Simulation summary

| formula | space group | case | functional | remark | result |
|---|---|---|---|---|---|
| aqueous Ti–N bond cleavage by H2O2 (O–O bond intact) in the Ti(OH)3-NH2 cluster model of an oxidized titanium nitride surface | - | plus 3 explicit H2O, etchant conc. 1 M, route beginning with attachment of the incoming group to the metal | ωB97M-V/SMD//B3LYP-D4 | this method missed its lab check; includes the metal's uptake of water; the metal may hold too few waters | Gibbs energy of the first intermediate relative to the separated reactants (with the bond whole and a new group other than water on the metal, 25 °C) -6.7 kJ/mol; Gibbs energy of the second transition state relative to the separated reactants (2 H transfers, 25 °C) 20.3 kJ/mol; Gibbs energy of the fourth transition state relative to the separated reactants (Ti-N breaks, 25 °C) -12.8 kJ/mol |
| bulk solid MnCl2 | R-3m | etch reaction MnCl2(s) + 2 NH3(g) → Mn(NH2)2(g) + 2 HCl(g) | RPBE//r2SCAN+rVV10 | only r2SCAN+rVV10 has a lab check's verdict | overall reaction energy per atom removed 3.45 eV |